formula; symmetry; theory; bulk modulus [GPa]
ordered HfSn0.5Si0.5O4; Cmm2, no. 35; MACE-MPA-0 (machine-learned potential); 205
Ba2HgTe2F2; P-4m2, no. 115; DFT (PBEsol); 42